DFT results

| compound | symmetry | system | functional | remark | Em in the (001) plane (w/o ZPE) [eV] | energy barrier to diffusion parallel to the (001) plane with zero-point vibrational energy from r2SCAN [eV] |
|---|---|---|---|---|---|---|
| intermetallic Ru₂Al₃ | I4/mmm, tetragonal | O interstitial migration | PBEsol on rescaled r2SCAN geometries | not checked against measurements | 0.37 | 0.33 |
| tantalum nitride TaN | P-6m2, hexagonal | C interstitial migration, at rest C takes a site of N and pushes that atom out | PBEsol on rescaled r2SCAN geometries | not checked against measurements; a lower path may have been missed | 2.42 | 2.35 |
| titanium silicide TiSi₂ | Fddd, orthorhombic | N interstitial migration, with a the shortest axis and c the longest | r2SCAN+rVV10 on rescaled r2SCAN geometries | not checked against measurements | 1.01 | 0.97 |
| intermetallic Ni₂Al₃ | P-3m1, trigonal | C interstitial migration | r2SCAN+rVV10 on rescaled r2SCAN geometries | not checked against measurements | 0.51 | 0.47 |